Crystal, Space group, System, Method, Result
Ba3CdP2O, "P4/mmm, #123", -, PBEsol+U, conduction-band effective mass 0.42 m_e
SbFeSe3, "R3, #146", under uniaxial strain of -0.8% in the [11-20] direction, DFT (PBEsol), net magnetization 0.00 μ_B/atom
ordered Sc0.875In0.125N, "C2/m, #12", "+2.25% [010] uniaxial strain, lateral dimensions fixed", DFT-LDA, conduction-band effective mass 0.28 m_e
EuSrO2, "P2/m, #10", -, hybrid DFT (HSE06), largest local magnetic moment (spin contribution) 6.761 Bohr magnetons